Computed values

[r²SCAN] tetragonal KNaLiPS4 in I-4, tetragonal: heat of formation = -1.12 eV atom⁻¹
[r2SCAN+rVV10] trigonal K2(O2)Cl2 in P-3m1, trigonal: heat of formation = -1.50 eV atom⁻¹